Computed values

Formula	Symmetry	Case	Theory	Remark	Result
Rh2Ni3	-	(0001) film, about 10 Å thick ({111} on the underlying cubic axes), with Co for the outermost Ni	HISS	-	density of states within about 0.2 eV of the Fermi level 0.219 states/eV per atom; spin polarisation near the Fermi level 34.28 %; largest spin moment on one atom 2.377 μB
Hf4AlC2Sb	P-6m2, no. 187	As_Sb center, 1 in 4	GGA-PBEsol	-	density of states within about 0.4 eV of the Fermi level 0.368 states/eV per atom
BaSrIrBiO6	P1, no. 1	-	HSE06 hybrid DFT	-	formation energy -1.7 eV per atom
Ti4Ru5Al	P4/mmm	Hf substituting for Ti (14-fold site), 12.5% Hf	OFR2	-	density of states within about 0.4 eV of the Fermi level 0.299 states/eV per atom
CeTeCl	P4/nmm, no. 129	(100) slab, 4.4 Å film	r2SCAN meta-GGA	doubtful: it includes the strain energy of another functional's geometry	surface energy 0.2 J/m²
MnFe2PdNi2	P4/mmm, no. 123	(110) slab, 3.7 Å film	r2SCAN+rVV10	-	surface energy 2.3 J/m²
CrPt5	P4/mmm, no. 123	-	PBEsol+DMFT	-	largest lasting moment of a d shell in the paramagnet 2.913 μB; largest instantaneous moment of a d shell 3.307 μB
GdPd2Si3	P6/mmm, no. 191	-	r2SCAN meta-GGA	-	formation energy -0.6 eV per atom
BaCo2O3	P2/m, no. 10	-	HISS	doubtful	calculated band gap 3.1 eV
C2N2H5Cl	Cmc21, no. 36	free-standing 2D crystal, 1 layer	HSE06+D3	-	calculated smallest direct gap 6.546 eV
UCrO4	P21/c, no. 14	(001) slab, 10.7 Å film	MACE-MPA-0 (machine-learned potential)	-	surface energy 0.7 J/m²
W2S3Te	C2/m	sheet, 1 layer	HSE06+D3(BJ)	doubtful	ionization energy 6.2 eV
Sc6Ga2O	Fm-3m, no. 225	Ga_Sc^0 center, 36-atom cell	mBEEF	-	density of states within about 0.4 eV of the Fermi level 0.930 states/eV per atom
Pb5STe4	R-3m	-	vdW-DF3-opt1	doubtful	electron effective mass 0.13 electron masses
Ta7Mo	Pmmm, no. 47	W_Ta center (site 4 of 5), 1 in 28	r2SCAN+SOC	doubtful: it includes the strain energy of another functional's geometry	substitution energy 0.0 eV
Ir4CuAl5	P4/mmm, no. 123	(110) slab, 8.4 Å film	r2SCAN+D3(BJ)	-	surface energy 2.4 J/m²
Pt5Se2S2	Pc	-	PET-MAD-S 1.6 (machine-learned potential)	-	shear modulus (Hill average) 55.97 GPa; Young's modulus (Hill average) 148.1 GPa; highest zone-centre vibration of the computed cell 341.8 cm⁻¹; energy of mixing from Pt5Se4 and Pt5S4 in the P21/c structure 3.473 meV/atom; Poisson's ratio (Hill average) 0.323; longitudinal speed of sound in a polycrystal 4.161 km/s
SrZn2	P63/mmc, no. 194	(10-10) slab, 10.0 Å film	HSEsol	-	density of states within about 0.2 eV of the Fermi level 0.547 states/eV per atom
barium oxide	P63/mmc, no. 194	(10-10) slab, 7.8 Å film	rigid-ion Morse (force field)	-	surface energy 0.5 J/m²
TiAuAl	-	(11-20)-oriented film, about 11 Å thick, with Ga for the outermost Al	GGA-PBEsol	-	mean distance to the nearest neighbour 2.624 Å; height between the outermost atoms 9.044 Å; distance from a replaced site to the nearest atom of the rest of the film 2.635 Å
Zn3S2Se	P3m1, no. 156	(11-20) slab, 3.9 Å film	HSE06@PBE	-	calculated smallest direct gap 3.826 eV
CsSiTe3	Cc, no. 9	V_Cs^0 center (17-fold site), 40-atom cell, from the pure elements	r2SCAN meta-GGA	-	formation energy 3.3 eV
Sc2HfGe2	P4/mbm	(100) surface, 14.2 Å film	r2SCAN meta-GGA	-	mean distance to the nearest neighbour 2.709 Å; distance between the film's outermost nuclei 12.92 Å; shortest distance between two atoms 2.545 Å
CaRhAl11	P-1, no. 2	C_i^0 center, 26-atom cell	vdW-DF3-opt1	-	density of states within about 0.4 eV of the Fermi level 0.354 states/eV per atom